* the reaction Ru(Me-amd)* + H* → Ru* + HMe-amd* on Ru/Si-terminated CsCl-type RuSi(110), HMe-amd: N,N'-dimethylacetamidine, Me-amd: N,N'-dimethylacetamidinate: RPBE//rev-vdW-DF2 (remark: this method puts whole depositions too far uphill) reaction energy relative to isolated adsorbed species, without coadsorbate interactions 0.48 eV
* reaction SiH2Cl2* → SiHCl2* + H* on Si-terminated CoSi2(111) precovered with 5.4 SiCl per nm², supercell area of 1.12 nm²: optB88-vdW//rev-vdW-DF2 (remark: not checked against measurements) reaction energy relative to isolated adsorbed species, without coadsorbate interactions -0.18 eV